1. Co(0001) with adsorbed CoI₂: rev-vdW-DF2 shortest bond from adsorbate Co to surface Co 2.26 Å, shortest bond from adsorbate I to surface Co 2.69 Å, Co-I bond length within the adsorbate 2.60 Å
2. Co(CH3C(O)CHC(CH2)O)(acac)2 adsorbed on Al/Co-terminated CoAl(110), acac: acetylacetonate: rev-vdW-DF2 (remark: close to its periodic image, so may depend on the cell's size) shortest bond from adsorbate Co to surface Co 2.35 Å, shortest bond from adsorbate Co to surface Al 2.86 Å, shortest bond from adsorbate C to surface Co 1.95 Å, shortest bond from adsorbate C to surface Al 2.48 Å, shortest bond from adsorbate O to surface Al 1.89 Å, shortest bond from adsorbate O to surface Co 1.97 Å